Calculated properties

HSE06 gives gallium-site lithium adjacent to gallium-site zinc in gallium nitride (GaN) (overall spin moment 1 μB when the defect charge is 0, 2 μB when it is -1, metastable arrangement when it is -1) (remark: from an extrapolated curve; such values missed their lab check) an E_rel (q = -1, from the q = 0 geometry) of 1.02 eV and a Huang–Rhys factor for lattice relaxation after the charge-state change 0 → -1, evaluated in charge state -1 of 33.
r2SCAN+rVV10 gives BF3 on the bare (110) surface of rutile SnO2 (adsorbed without dissociation, 0.78/nm²) (remark: at best metastable, as a reacted form is lower in r2SCAN+rVV10) an adsorbate net charge from Bader analysis of 0.02 e and a vacuum energy level shift on adsorption of 0.23 eV.
r2SCAN+rVV10 predicts that a single Au adatom on monolayer h-BN under 1.5% of biaxial tension (remark: this method missed its lab check on metal adatoms) has an energy change on adsorbing an isolated atom on the surface (negative if bound) of -0.567 eV.
r2SCAN+rVV10 predicts that the band of the O-H stretch of weakly hydrogen-bonded OH bonded to two Zn (one mode per cell) at the reacting site before the step O-H* + O-MoO2Cl* → (O)2MoO2* + HCl (earlier: MoO2Cl2 binds at O-H and loses Cl as HCl) on OH-terminated amorphous InGaZnO4 (6.9 OH nm⁻²) (A_cell = 1.2 nm²) (remark: such values missed their lab check in r2SCAN+rVV10; one small patch, and a learned potential made the glass; rough for a hydrogen-bonded group) has an anharmonic frequency (Morse estimate) of 3530 cm^-1.
r2SCAN on HSE06 geometries predicts that Ir on Si's site in 4H-SiC (space group P63mc) (4H polytype, charge -1, spin 1, on the hexagonal site of Si, about Cs symmetry, nucleus: C with 4 Si at 1.87 to 1.89 Å, 4.77 Å from the atom with the most spin, mean of 2 alike) (remark: the ground state is unsure; in a test radical the isotropic part was over 25% off the all-electron value) has an isotropic ¹³C hyperfine coupling constant of 12.6 MHz and a dipolar ¹³C hyperfine coupling constant T (A∥ = a_iso + 2T) of 0.90 MHz.
r2SCAN predicts that indium-site vanadium in indium phosphide (InP) (most stable geometry for each charge state) has a principal value of the isotropic elastic dipole tensor, P, for q = 0 (positive = expansive) of -4.6 eV.
r2SCAN predicts that an In atom (bonded to 6 O at 2.09 to 2.26 Å) in amorphous In-Ga-Zn-O (In:Ga:Zn = 4:1:1) (quenched structure 7, no defects) (remark: such values missed their lab check, which had only other elements; a learned potential made the glass) has a ¹¹⁵In quadrupolar coupling constant C_Q of 139 MHz and an electric field gradient asymmetry parameter of 0.60.
rev-vdW-DF2 gives SiCl2 adsorbed on Rh(100) (remark: some starts fell apart, so it may be short-lived) a smallest bond length between Cl of the adsorbate and Rh of the surface of 2.53 Å, a smallest bond length between Si of the adsorbate and Rh of the surface of 2.28 Å and a maximum Cl-Si bond length within the adsorbate of 2.28 Å.
PBEsol at r2SCAN's lattice predicts that aluminum-site magnesium adjacent to oxygen-site nitrogen in rhombohedral lanthanum aluminate (defect charge +4, C1 point symmetry) has a mean N–O distance (defect N to 2 O neighbours) of 1.303 Å and a mean Mg–O distance (defect Mg to 4 O neighbours) of 1.931 Å.
r2SCAN on HSE06 geometries gives B on Ga's site next to a vacancy of Ga in zinc-blende GaAs (space group F-43m) (charge -1, spin 1, about Cs symmetry, nucleus: As with 3 Ga at 2.44 to 2.46 Å, 3.78 Å from the atom with the most spin, mean of 2 alike) (remark: the isotropic part lacks core polarization; in a test radical the isotropic part was over 25% off the all-electron value) an isotropic part of the ⁷⁵As hyperfine interaction of 204 MHz and an axial hyperfine interaction parameter b for ⁷⁵As (where A∥ = a + 2b) of 53.2 MHz.
r2SCAN-D4//ωB97X-D3(BJ) predicts that the gas-phase Rh(C2H4)(acac) + HF oxidative addition yielding RhH(C2H4)(acac)F (acac: acetylacetonate) (remark: the same calculation in ωB97M-V missed its lab check on transition metals' reaction enthalpies; a species has a lower, rearranged form) has a ΔH_rxn at 298 K of -84.7 kJ/mol.
HSE06 predicts that a vacancy of Hf next to interstitial H in monoclinic HfO2 (space group P21/c) (net spin 1 μB at charge -2 and 0 μB at charge -3) (remark: one charge is never the lowest (negative U); the carrier changes its orbital on the way; one vibration describes it poorly; such barriers missed their lab check, and real ones can be far lower) has a classical barrier for electron capture at charge state -2 (configuration-coordinate diagram) of 1.30 eV and a Marcus barrier height for electron trapping at the defect with charge -2 of 1.25 eV.